Simulation summary

Task: estimate the r2SCAN+rVV10 result for fluorinated wurtzite ZnO(0001), with 5.6 bridging F per nm², after replacing 5.5 O per nm² by 2 F each (1.08 nm² cell) (remark: from a provisional projection; the polar slab has an unscreened field).
Answer: ⟨ICOHP⟩ of F–Zn bonds for an added F atom bound to 4 Zn with at least one of them over 0.6 Å higher than itself -0.88 eV and mean ICOBI bond order of F–Zn bonds for an added F atom bound to 4 Zn with at least one of them over 0.6 Å higher than itself 0.09